Simulation summary

r2SCAN+SOC predicts that the (11-20) face of hexagonal Ti4InBiN2 (space group P-6m2) (8.0 Å slab) has a WF of 3.69 eV.